Simulation summary

r2SCAN+rVV10 run on hydroxylated m-HfO2(-111) slab with 2.3 singly coordinated and 2.3 bridge-bonded OH groups per nm² of surface, Zr atom (bonded to 4 Cl, and to 2 O of the surface) of intact adsorbed ZrCl4, at a coverage of 0.76/nm² (remark: at best metastable, as a reacted form is lower; a bond of the surface opens) finished: shortest Zr–Cl bond length = 2.37 angstrom, maximum bond distance r_max(Zr–Cl) = 2.68 angstrom, minimum adsorbate–substrate bond length d(Zr–O) = 1.98 angstrom, length of the longest bond from zirconium to surface oxygen = 2.23 angstrom, height relative to the topmost heavy atom of the surface before adsorption = 0.5 angstrom